| Compound | Symmetry | Method | Result |
|---|---|---|---|
| tetragonal intermetallic V4ZnAl | P4/mmm | r²SCAN | mean imaginary dielectric constant ε₂ due to interband transitions at wavelengths of 800 to 2500 nm 35 |
| tetragonal intermetallic MnCuZn4 | P4/mmm | r²SCAN | Vzz(Mn) 0.44 ×10²¹ V/m²; electric field gradient asymmetry η at the manganese nucleus 0.00; unsigned quadrupole coupling constant (QCC) of Mn 3.54 MHz; highest zero-field quadrupole resonance frequency of the Mn nuclei 1.06 MHz; Vzz(Cu) 1.66 ×10²¹ V/m²; electric field gradient asymmetry η at the copper nucleus 0.00 |
| trigonal LiPbYCl6 (lithium lead yttrium chloride) | P-31c | r2SCAN+rVV10 | electron effective mass m* 1.20 m_0 |
| YCuAg | P21/c | r²SCAN | Vzz(Ag) -5.75 ×10²¹ V/m²; electric field gradient asymmetry η at the silver nucleus 0.82 |
| monoclinic K2Na2NpS4 (potassium sodium neptunium sulfide) | C2/m | r2SCAN+rVV10 | Vzz(K) 2.70 ×10²¹ V/m²; electric field gradient asymmetry η at the potassium nucleus 0.42; unsigned quadrupole coupling constant (QCC) of K 3.94 MHz; highest zero-field quadrupole resonance frequency of the K nuclei 2.03 MHz; Vzz(Na) -0.87 ×10²¹ V/m²; electric field gradient asymmetry η at the sodium nucleus 0.87 |
| monoclinic Rb2Pa2PuTe6 (rubidium protactinium plutonium telluride) | C2/m | r2SCAN+rVV10 | shortest Pa–Te bond length 3.11 Å; shortest Pu–Te bond length 3.19 Å; shortest Rb–Te bond length 3.63 Å |
| monoclinic Sc6GeP2Te3 | C2/m | r²SCAN | elastic modulus c46 -6.0 GPa |
| orthorhombic TiVB3 (titanium vanadium boride) | Cmcm | r²SCAN | Vzz(Ti) 1.40 ×10²¹ V/m²; electric field gradient asymmetry η at the titanium nucleus 0.42; unsigned quadrupole coupling constant (QCC) of Ti 8.36 MHz; highest zero-field quadrupole resonance frequency of the Ti nuclei 1.76 MHz; Vzz(V) -2.42 ×10²¹ V/m²; electric field gradient asymmetry η at the vanadium nucleus 1 |
| orthorhombic intermetallic Ba6Ag2Al | Immm | r²SCAN | E_f -0.15 eV per atom |
| Cr3CoPd12 | P4/mmm | r²SCAN | Cr 3d projected DOS at the Fermi level (states/eV per Cr atom) 1.52; Co 3d projected DOS at the Fermi level (states/eV per Co atom) 1.64; Pd 4d projected DOS at the Fermi level (states/eV per Pd atom) 1.15 |
| C2H6O6Sr | P212121 | r2SCAN+rVV10 | E_f -1.40 eV per atom |
| cubic Ta2Ru6B (tantalum ruthenium boride) | Fm-3m | r²SCAN | shear modulus 149 GPa; modulus of elasticity in tension 383 GPa; Poisson's ratio ν 0.29; mass per unit volume 13.2 g/cm^3; bulk modulus 301 GPa; elastic anisotropy index Aᵁ 0.29 |
| tetragonal Cs2MoI2Cl4 | I4/mmm | r2SCAN+U+rVV10 | maximum spin moment within an atomic sphere 1.44 μ_B |
| Na3Ni2FeO6 | C2/m | HSE06 | calculated energy band gap 2.13 eV |
| Ca6Ge2O | P21/c | r²SCAN | number of interstitial electrons per formula unit 0.98 |
| orthorhombic Cs(NH3)NH2 | Pnma | HSE06 | calculated Eg (direct) 3.95 eV; calculated energy gap including spin-orbit interaction 3.93 eV |